Computed values

- Si, defect pair of a substitutional Bi dopant and N in an interstitial position, charge +1, spin 1/2, about Cs symmetry, nucleus: Si with 4 Si at 2.34 to 2.36 Å, 5.73 Å from the atom with the most spin, mean of 2 alike: hybrid DFT (HSE06) (remark: sensitive to the k-mesh; the isotropic part lacks core polarization) smallest-magnitude principal value of the ²⁹Si hyperfine tensor -7.80 MHz, median-magnitude eigenvalue of A(²⁹Si) -8.10 MHz, ²⁹Si HF tensor principal value A_ii (largest in magnitude) -11.2 MHz
- Ge(111) capped by a monolayer of H, one on each topmost Ge, etch step (*Ge)SiH2(OH) + H(g) → *Ge• + SiH3(OH)(g) (H• breaking the last Si-Ge back bond, from the Si side), 1.25 nm² cell: r2SCAN+rVV10 ZPE correction to the adsorption energy before reaction 0.02 eV, zero-point vibrational energy correction to the overall reaction energy, separated reactants to separated products 0.18 eV
- AlN, defect pair of a B substitutional on Al and a Ca substitutional on Al, charge +1, spin 1, about C1 symmetry, nucleus: Al with 4 N at 1.87 to 1.90 Å, 4.31 Å from the atom with the most spin: DD-PBE0 on HSE06 geometries (remark: the isotropic part lacks core polarization) ²⁷Al isotropic hyperfine coupling constant -14.4 MHz, ²⁷Al anisotropic hyperfine constant b (A∥ = a + 2b) 0.52 MHz
- reaction Ru(C6H6)(chd)* → Ru(cyclo[CCHCHCHCHCH])(chd)* + H* on Ru(10-15), chd: 1,3-cyclohexadiene: harmonic transition-state theory on RPBE//rev-vdW-DF2 (remark: an adsorbate's ring lies on the surface, and has nearly left its metal) log10 of the forward rate constant in s⁻¹ at 200 °C 11.2, log10 of the forward rate constant in s⁻¹ at 300 °C 11.6, log10 of the forward rate constant in s⁻¹ at 400 °C 11.8, lg(k_rev/s⁻¹) at 300 °C, site-normalised, unit coverages -6.0
- CMo2 (Pbcn, #60), N_i migration, at rest N takes a site of C and pushes that atom out, in the fastest direction, along [001], under 1 bar of N2, as if the solution stayed dilute and no compound formed: RPBE + harmonic transition-state theory on rescaled r2SCAN geometries and vibrations (remark: not checked against measurements; the lowest interstitial has a host atom off its site, which may take a high barrier to reach; in the undisturbed crystal it would dissolve less, bind to vacancies more strongly and perhaps move faster; one saddle of the network is mostly a move of host atoms, with an assumed prefactor; reaching this path from the most stable site may cost more) log10 permeability in atoms/(m·s) at 100 °C -17.0, log10 permeability in atoms/(m·s) at 400 °C -1.4, log10 permeability in atoms/(m·s) at 800 °C 5.8
- amorphous In-Zn oxide (In:Zn = 1:2), Zn atom (bonded to 4 O; 2.35 Å from the defect) at an O vacancy holding two H (charge +2; as one H on metal and a hydroxyl; the missing O was bonded to 1 In and 3 Zn; nearest metals Zn at 1.9 Å, Zn at 2.0 Å, In at 2.2 Å, Zn at 2.2 Å and Zn at 2.8 Å): DFT (r2SCAN) (remark: not checked against measurements; a learned potential made the glass; without the cell's charged background, about 0.2 eV higher per unit of positive charge; with the core hole its sign may differ) initial-state chemical shift of the Zn 1s binding energy from its mean in the defect-free film 0.03 eV, Zn 1s binding energy shift in the initial-state approximation, relative to the same atom without the defect 0.18 eV
- gadolinium-doped HfO2, monoclinic P21/c polymorph, 6.25% cation-site substitution, 1.56% of O sites vacant as compensation, clamped to the polar phase's (001) plane at +3% biaxial strain, in its own lowest orientation, one quasi-random Hf30Gd2O63 cell: DFT (PBEsol) (remark: not checked against measurements) energy relative to the polar o-phase (Pca2_1) film -110.9 meV per formula unit
- unmodified NiAl (110) surface, ordered monolayer of the thiol C2H6S (R-SH → RS* + ½ H2, R = ethyl): rev-vdW-DF2 (remark: not checked against measurements; a small difference, which magnifies errors) differential reaction energy per molecule from 3.46 to 4.33 molecules/nm² (negative = favorable) -1.1 eV
- aqueous oxidation of the Si-Si bond of SiF3-SiH2CH3 (a cluster model of carbon-doped silicon) by HO2⁻, 3 further explicit waters, etchant at 1 mol/L, multistep oxidation: DLPNO-CCSD(T)/CBS//B3LYP-D4 plus ωB97M-V/SMD solvation (remark: this method missed its lab check; the change with temperature is unreliable; another path, with a much lower barrier, may be taken instead) common logarithm of the transition-state theory (TST) rate per bond per second in 1 molar etchant at 80 °C 8.5
- α-AlF3(01-12) (CN = 5 site), reaction Al* + 3 F* + 2 H2O(g) → Al vacancy + AlF(OH)2(g) + 2 HF(g) at a top Al atom (originally bonded to 5 F), 1.92 nm² cell: RPBE//r2SCAN+rVV10 (remark: r2SCAN+rVV10 missed its lab check on which materials etch) energy change of the overall reaction per etched atom 4.19 eV
- hydroxylated m-HfO2(001) with 7.6 bridging OH per nm², reaction O-H* + O-SiH(NMe2)2* → (O)2SiH(NMe2)* + HNMe2 (later ligand exchange; following O-H* + SiH(NMe2)3 → O-SiH(NMe2)2* + HNMe2; the grafted Si is bonded to one O of the surface), 1.06 nm² cell: rev-vdW-DF2//r2SCAN+rVV10 (remark: not checked against measurements; the by-product is still bonded) reaction energy with the products still adsorbed 0.25 eV, volatile by-product desorption energy 0.67 eV
- h-BN, defect pair of a C substitutional on B and a N antisite on the B site, at the measured lattice, charge -1: DFT (r2SCAN) (remark: such values missed their lab check) initial-state chemical shift of the nitrogen 1s binding energy for one atom 3.5 Å from the centre of the defect, referenced to the perfect lattice -1.06 eV, initial-state chemical shift of the nitrogen 1s binding energy for one atom 4.0 Å from the centre of the defect, referenced to the perfect lattice -1.06 eV